Calculated properties

Formula; System; Method; Remark; Transition level above valence band of In0.5Ga0.5As (+2/0) [eV]
As vacancy–F complex in the interface region of Al2O3 on the As-terminated (001) surface of In0.5Ga0.5As; in the In0.5Ga0.5As, 1.1 Å away from interface 1 with Al2O3, top (001) face, arsenic termination; HISS; "one site in one model; the same calculation in HSE06 missed its lab check"; 0.71